compound & theory & result \\
\hline
fcc aluminum(100) deposited on tetragonal potassium tetrachloropalladate(II) (111) & r2SCAN+rVV10 & shortest film–substrate distance 2.18 Å; interface dipole -0.447 eV \\
L21 Co2FeAl(100) deposited on perovskite calcium stannate (010), lattice match 2 & r2SCAN+rVV10 & shortest film–substrate distance 1.80 Å; interface dipole -0.361 eV \\
cubic tantalum nitride (100) deposited on trigonal MgO2H2(0001) & r2SCAN+rVV10 & shortest film–substrate distance 1.95 Å; interface dipole 1.33 eV \\
CsCl-type TbZn(100) deposited on cubic lithium chloride (100) & r2SCAN+rVV10 & shortest film–substrate distance 2.81 Å; interface dipole 0.874 eV \\
cubic YZn(110) deposited on cubic germanium telluride (110) & r2SCAN+rVV10 & shortest film–substrate distance 2.46 Å; interface dipole -1.32 eV \\
cubic carbon(110) deposited on cubic germanium(111), lattice match 3 & r2SCAN+rVV10 & shortest film–substrate distance 1.99 Å \\
Fm-3m CdF2(110) on Cmc21 Bi2SiO5(100) & r2SCAN+rVV10 & shortest film–substrate distance 2.24 Å; interface dipole -1.52 eV \\
AlB2-type ytterbium disilicide (10-11) deposited on cubic zinc sulfide (110) & r2SCAN+rVV10 & shortest film–substrate distance 2.47 Å; interface dipole -0.799 eV \\
bcc niobium(111) deposited on rhombohedral RbYS2(0001) & r2SCAN+rVV10 & shortest film–substrate distance 3.71 Å; interface dipole 2.06 eV \\
fcc aluminum(100) deposited on orthorhombic platinum digermanide (101) & r2SCAN+rVV10 & shortest film–substrate distance 2.52 Å \\
cubic AuZn(100) deposited on hexagonal gallium nitride (10-10) & r2SCAN+rVV10 & shortest film–substrate distance 1.96 Å; interface dipole -0.801 eV \\
tetragonal tantalum dioxide (100) deposited on cubic boron arsenide (110) & r2SCAN+rVV10 & shortest film–substrate distance 1.40 Å; interface dipole 0.440 eV \\